Q: What does GFN1-xTB (tight binding) give for ordered In₀.₂Ga₀.₈P₀.₆As₀.₄ in R3m, No. 160 (+1% uniaxial strain along [0001])?
A: The strain energy per atom is 0.803 meV/atom and the uniaxial tensile stress (negative in compression) is 1.085 GPa.

Task: estimate the DFT-PBE result for In3GaN4 in Pm (+2% biaxial strain in the (001) plane).
Answer: strain energy per atom 8.320 meV/atom and mean in-plane stress (negative in compression) 4.403 GPa

Q: What does rigid-ion Morse (force field) give for monoclinic ZrO2 in P21/c (+2% uniaxial strain along [010])?
A: The strain energy per atom is 4.688 meV/atom and the uniaxial tensile stress (negative in compression) is 6.582 GPa.

Q: What does DFT-PBE give for Ga₅AlN₆ in P3m1, No. 156 (-1.2% biaxial strain in the (0001) plane)?
A: The strain energy per atom is 4.301 meV/atom and the mean in-plane stress (negative in compression) is -5.011 GPa.

Q: What does SevenNet-0 (machine-learned potential) give for ordered Mo₀.₅W₀.₅O₃ in P4mm, No. 99 (-0.8% biaxial strain in the (001) plane)?
A: The strain energy per atom is 2.481 meV/atom and the mean in-plane stress (negative in compression) is -3.328 GPa.

Q: What does rev-vdW-DF2 give for ordered Sn₀.₅Ge₀.₅S₀.₂₅Se₀.₇₅ in Pm, No. 6 (+2.4% uniaxial strain along [100])?
A: The strain energy per atom is 0.805 meV/atom and the uniaxial tensile stress (negative in compression) is 0.469 GPa.

Q: What does GFN1-xTB (tight binding) give for a sheet of WMoS2Se2 (+0.8% uniaxial strain along a shortest lattice vector)?
A: The strain energy per atom is 0.563 meV/atom and the uniaxial membrane stress (negative in compression) is 0.716 N/m.

Q: What does PET-OMAD-S (machine-learned potential) give for Ti₃Nb₂CN₄ in R3m, No. 160 (+1% uniaxial strain along [0001])?
A: The strain energy per atom is 0.870 meV/atom and the uniaxial tensile stress (negative in compression) is 2.881 GPa.

Task: estimate the DFT-PBEsol result for ordered TaW₀.₅Mo₀.₅Al₆ in Pmmm, No. 47 (+4.5% shear strain between [001] and [010]).
Answer: strain energy per atom 10.28 meV/atom and shearing stress (τ) 4.814 GPa

Q: What does DFT (LDA) give for Li₇Mg in P-6m2, No. 187 (+2.4% biaxial strain in the (0001) plane, other dimensions held) (remark: doubtful: the k-mesh, or the interpolation on it, may be too coarse)?
A: The strain energy per atom is 2.320 meV/atom and the mean in-plane stress (negative in compression) is 0.967 GPa.

Q: What does PET-MAD-S 1.6 (machine-learned potential) give for ordered Cd₀.₅Zn₀.₅O in Cm, No. 8 (+2% biaxial strain in the (001) plane, other dimensions held)?
A: The strain energy per atom is 8.352 meV/atom and the mean in-plane stress (negative in compression) is 4.683 GPa.

Task: estimate the DFT-r2SCAN result for ordered Ge₀.₃₇₅Si₀.₆₂₅ in Amm2, No. 38 (+1.5% biaxial strain in the (001) plane).
Answer: strain energy per atom 4.763 meV/atom and mean in-plane stress (negative in compression) 2.438 GPa

Q: What does DFT-PBEsol give for ordered Al₀.₅Ga₀.₅P in P-4m2, No. 115 (-2.25% uniaxial strain along [110], other dimensions held)?
A: The strain energy per atom is 4.293 meV/atom and the uniaxial tensile stress (negative in compression) is -2.996 GPa.

Q: What does PET-OMat-S+D3(BJ) (machine-learned potential) give for CHfSiO₆ in P1, No. 1 (+3% biaxial strain in the (100) plane, other dimensions held)?
A: The strain energy per atom is 17.36 meV/atom and the mean in-plane stress (negative in compression) is 7.262 GPa.

Task: estimate the PET-MAD-S 1.6 (machine-learned potential) result for TaW₂Mo₃ in Pm, No. 6 (+1.5% uniaxial strain along [100]).
Answer: strain energy per atom 2.686 meV/atom and uniaxial tensile stress (negative in compression) 3.468 GPa

Q: What does DFT (LDA) give for GeSi₂O₆ in C222, No. 21 (+1% biaxial strain in the (001) plane, other dimensions held)?
A: The strain energy per atom is 1.856 meV/atom and the mean in-plane stress (negative in compression) is 2.446 GPa.

Q: What does PBE+D3(BJ) give for hexagonal La₂O₃ in P-3m1, No. 164 (+1% biaxial strain in the (0001) plane)?
A: The strain energy per atom is 2.303 meV/atom and the mean in-plane stress (negative in compression) is 2.211 GPa.

Q: What does MACE-MPA-0 (machine-learned potential) give for nickeline (NiAs) in P63/mmc (-2% biaxial strain in the (0001) plane)?
A: The strain energy per atom is 11.08 meV/atom and the mean in-plane stress (negative in compression) is -5.842 GPa.

Task: estimate the DFT-HSE06 result for ordered K₀.₅Rb₁.₅NiO₂ in Amm2, No. 38 (-2.4% biaxial strain in the (001) plane) (remark: doubtful: it includes the strain energy of another functional's geometry).
Answer: strain energy per atom -0.135 meV/atom

Task: estimate the DFT-PBE result for Zn4InGaO7 in P63/mmc (-1.2% biaxial strain in the (0001) plane).
Answer: strain energy per atom 2.757 meV/atom and mean in-plane stress (negative in compression) -3.085 GPa

Q: What does rigid-ion Morse (force field) give for ordered Sn₀.₇₅Si₀.₂₅O₂ in R-3, No. 148 (+1% uniaxial strain along [11-20])?
A: The strain energy per atom is 0.901 meV/atom and the uniaxial tensile stress (negative in compression) is 2.803 GPa.

Task: estimate the DFT-PBEsol result for In₂GaSb₃ in Imm2, No. 44 (+1.2% uniaxial strain along [100]).
Answer: strain energy per atom 0.735 meV/atom and uniaxial tensile stress (negative in compression) 0.642 GPa

Task: estimate the PET-OMat-S (machine-learned potential) result for Zr₂CSn MAX phase in P6₃/mmc, No. 194 (+1.5% biaxial strain in the (0001) plane, other dimensions held).
Answer: strain energy per atom 7.331 meV/atom and mean in-plane stress (negative in compression) 4.159 GPa

Task: estimate the DFT-PBEsol result for LaAgO₂ in R-3m, No. 166 (+2% uniaxial strain along [0001], other dimensions held).
Answer: strain energy per atom 4.268 meV/atom and uniaxial tensile stress (negative in compression) 3.778 GPa

Task: estimate the PET-OMat-S (machine-learned potential) result for CoV2S2Se2 in Cm (-0.5% biaxial strain in the (001) plane).
Answer: strain energy per atom 0.396 meV/atom and mean in-plane stress (negative in compression) -0.845 GPa

Task: estimate the DFT-r2SCAN result for In₃P₂As in P3m1, No. 156 (-1.5% biaxial strain in the (0001) plane, other dimensions held).
Answer: strain energy per atom 6.220 meV/atom and mean in-plane stress (negative in compression) -2.549 GPa

Q: What does rev-vdW-DF2 give for GeScSbTe4 in R3m (+0.8% biaxial strain in the (0001) plane)?
A: The strain energy per atom is 0.787 meV/atom and the mean in-plane stress (negative in compression) is 0.555 GPa.

Task: estimate the CHGNet 0.3.0 (machine-learned potential) result for NbSiC₂ in P3m1, No. 156 (-1.5% uniaxial strain along [1-100]).
Answer: strain energy per atom 0.031 meV/atom and uniaxial tensile stress (negative in compression) -1.512 GPa

Task: estimate the PET-OMAD-S (machine-learned potential) result for willemite-II Si₃N₄ (+3% uniaxial strain along [001]).
Answer: strain energy per atom 5.947 meV/atom and uniaxial tensile stress (negative in compression) 6.770 GPa

Task: estimate the MACE-MPA-0 (machine-learned potential) result for Be₁₂Ti in I4/mmm, No. 139 (+1.5% biaxial strain in the (100) plane).
Answer: strain energy per atom 4.095 meV/atom and mean in-plane stress (negative in compression) 4.994 GPa

Q: What does PET-OMat-S (machine-learned potential) give for HfTiMoN₃ in P3m1, No. 156 (-1.5% biaxial strain in the (11-20) plane)?
A: The strain energy per atom is 4.645 meV/atom and the mean in-plane stress (negative in compression) is -4.821 GPa.

Task: estimate the DFT (LDA) result for ordered HgSe₀.₅Te₀.₅ in P3m1, No. 156 (+2.4% uniaxial strain along [11-20], other dimensions held).
Answer: strain energy per atom 3.697 meV/atom and uniaxial tensile stress (negative in compression) 1.583 GPa